DFT results

orthorhombic Na4ZnMgSi2Se8 [No. 38]
functional: PBEsol
energy of mixing ΔE_mix (reference states: MgNa2SiSe4 and ZnNa2SiSe4, both in space group I-42m): 2.226 meV atom⁻¹